Computed values

r2SCAN gives tetragonal Fe5ZnB2 in No. 140 a total magnetic moment per atom of 1.5 μ_B/atom.